[r2SCAN] Ca2Pd3Ga4Sn in P-4m2, tetragonal: maximum ρλ over the transport axes = 39.5 ×10⁻¹⁶ Ω m²
[r2SCAN] PaPt2Al in P63/mmc, hexagonal: maximum ρλ over the transport axes = 17.1 ×10⁻¹⁶ Ω m²
[r²SCAN+rVV10] TiSnSe4 in P2/m, monoclinic: maximum ρλ over the transport axes = 89.7 ×10⁻¹⁶ Ω m²
[r2SCAN] MgMnPt4Al2 in R-3m, rhombohedral: maximum ρλ over the transport axes = 9.95 ×10⁻¹⁶ Ω m², charge-current spin polarization P_j = 13 %
[r2SCAN] La3Sc2Ge3 in P63/mcm, hexagonal: maximum ρλ over the transport axes = 46.1 ×10⁻¹⁶ Ω m², charge-current spin polarization P_j = 18 %
[r2SCAN] BaNiIrGe2 in I-4m2, tetragonal: maximum ρλ over the transport axes = 30.3 ×10⁻¹⁶ Ω m²
[r²SCAN+U] CsPuIrO6 in C2/m, monoclinic: maximum ρλ over the transport axes = 257 ×10⁻¹⁶ Ω m², charge-current spin polarization P_j = 28 %
[r2SCAN] CaRhPdP2 in I-4m2, tetragonal: maximum ρλ over the transport axes = 27.2 ×10⁻¹⁶ Ω m²
[r2SCAN] BaMnRhAs2 in I-4m2, tetragonal: maximum ρλ over the transport axes = 49.7 ×10⁻¹⁶ Ω m²
[r2SCAN] Y3PtAl3Si2 in P-62m, hexagonal: maximum ρλ over the transport axes = 25.8 ×10⁻¹⁶ Ω m²
[r2SCAN] Sc6Pd5Sn in Cmmm: maximum ρλ over the transport axes = 15.1 ×10⁻¹⁶ Ω m²
[r2SCAN] Mg9Si5 in R-3c, rhombohedral: maximum ρλ over the transport axes = 506 ×10⁻¹⁶ Ω m²
[r2SCAN] Ca2YSnN in P4/mmm, tetragonal: maximum ρλ over the transport axes = 290 ×10⁻¹⁶ Ω m²
[r2SCAN] TiV4Ga in Cmmm: maximum ρλ over the transport axes = 27.2 ×10⁻¹⁶ Ω m²
[r2SCAN] Sc2RuSi2 in C2/m, monoclinic: maximum ρλ over the transport axes = 45.8 ×10⁻¹⁶ Ω m²
[r2SCAN] one-dimensional long-period superstructure PdCu3 in P4/mmm, tetragonal: maximum ρλ over the transport axes = 14.3 ×10⁻¹⁶ Ω m²